When a (101) slab of Al3Nb5 (space group I4/mcm) (4.5 Å film) is calculated with vdW-DF3-opt2 (remark: doubtful: it includes the strain energy of another functional's geometry), the surface energy γ is 2.17 J/m².
We ran DFT (PBEsol) on Co3NiPd (space group R3m) and found that its a is 2.542 Å and its c-axis lattice parameter is 30.61 Å.
When Pb5Se4Te (space group I4/mmm) is calculated with DFT (PBEsol) (remark: without LO-TO splitting), the highest Γ-point phonon frequency is 139 1/cm.
When a (11-20) slab of Cd3STe3Zn (space group R3m) (8.8 Å film) is calculated with HSE12, the calculated bandgap is 2.54 eV.
When Cl incorporated on the O sublattice (ClO) (site 3 of 4) in shortite C3Ca2Na2O9 (2.78% Cl) is calculated with HSE06 hybrid DFT, the a is 4.983 Å, the lattice parameter b is 11.08 Å, the c-axis lattice parameter is 7.134 Å, the average distance from the dopant site to its nearest neighbor is 2.545 Å and the ΔV/V (per-atom volumes) is 0.768 %.
We ran MS1 on neutral Cd on the Al site (CdAl) in sodalite-type Al6Cd4O12S (46-atom cell) and found that its net spin magnetic moment per cell is 0.999 μB and its max. atomic spin moment m_s is 0.157 μB.
When a (100)-oriented slab of NbRh5 (about 8 Å thick) is calculated with DFT (PBEsol), the E_vac − E_F is 4.86 eV.
We ran MS-B86bl on BaSn2O3 (space group Imma) (remark: doubtful: it includes the strain energy of another functional's geometry) and found that its formation energy per atom is -1.72 eV/atom.
When a (010) slab of BiO6Pb2Sc (space group P2_1/c) (8.8 Å film) is calculated with DFT-LDA, the ionization potential (IP) is 6.23 eV.
We ran HSE06 hybrid DFT on F6Mg2Sr (space group P-31m) and found that its calculated bandgap is 9.32 eV.
When the (001) surface of LuAlO3 (space group Pnma) (5.1 Å film) is calculated with r2SCAN meta-GGA, the average nearest-neighbor distance ⟨d_NN⟩ is 1.879 Å, the slab thickness between the outermost nuclei is 4.383 Å and the smallest interatomic separation is 1.781 Å.
When a (010) slab of As3Ga5PSb (space group Imm2) (6.1 Å film) is calculated with HSE03, the ionization potential (IP) is 4.99 eV.
We ran SevenNet-l3i5 (machine-learned potential) on Pt4Cu3 (space group I4/mmm) and found that its volume is 14.0 Å^3/atom.
We ran r2SCAN meta-GGA on a neutral Ba vacancy in Ba2ZrMoO6 (space group I4/mmm) (30-atom cell) and found that its average nearest-neighbor outward relaxation at the defect site is 0.038 Å and its maximum host-atom displacement is 0.090 Å.
We ran PET-OMat-S (machine-learned potential) on Ti11PbAu4 (space group I41/amd) (far pair) and found that its binding energy E_b of the defect pair (negative for attraction) is 0.213 eV.
We ran DFT (PBEsol) on a neutral Cu vacancy (VCu) (site 2 of 5) in Cu7Ni (space group P2/m) (32-atom cell, Ni-rich) and found that its energy of formation is 1.32 eV.
We ran HSE06 hybrid DFT on Pb incorporated on the In sublattice (PbIn) (next to 4 P) in AsGa2In2P3 (space group Cm) (1 in 8) and found that its calculated largest gap near E_F is 0.517 eV and its calculated occupied-unoccupied gap is 0.000 eV.
When Ta incorporated on the vanadium sublattice (Ta_{V}) (next to 8 Mo and 6 V) in MoV (space group Pmmn) (12.5% Ta) is calculated with DFT (PBEsol), the density of electronic states g(E) within roughly 0.4 eV on either side of the Fermi level is 0.848 states/eV per atom.
We ran PET-OMAD-S (machine-learned potential) on ZrTi2MoGe8 (space group C222) and found that its formation energy per atom is -0.48 eV/atom.
When NTaV2 (space group C2/m) is calculated with r2SCAN meta-GGA, the density of electronic states g(E) within roughly 0.2 eV on either side of the Fermi level is 0.507 states/eV per atom and the average band velocity magnitude at E_F is 3.477 10⁵ m/s.
When Cu incorporated on the Co sublattice (CuCo) in CoRu5 (space group P-3m1) (25% Cu) is calculated with DFT (PBEsol), the a is 2.674 Å, the c-axis lattice parameter is 25.10 Å, the ⟨d⟩ from the doped site to its 12 NNs is 2.655 Å and the ΔV/V (per-atom volumes) is 0.511 %.
When AlInGa4Te3S3 (space group Cm) is calculated with PET-OMat-S+D3(BJ) (machine-learned potential), the modulus of rigidity (Hill average) is 17.29 GPa, the VRH Young's modulus is 42.69 GPa, the Γ-point frequency of the computational cell's topmost phonon branch is 435.4 1/cm, the formation energy referenced to the Cm phases of In2Ga4Te3S3 and Al2Ga4Te3S3 is -15.96 meV per atom and the isotropic Poisson ratio (VRH) is 0.235.
We ran PET-OMat-S (machine-learned potential) on VWSn (space group I4/mmm) (remark: without LO-TO splitting) and found that its highest Γ-point phonon frequency is 269 1/cm.
When N2P3Sc4Ta (space group Imm2) is calculated with DFT-LDA (remark: doubtful: it includes the strain energy of another functional's geometry), the formation energy per atom is -1.58 eV/atom.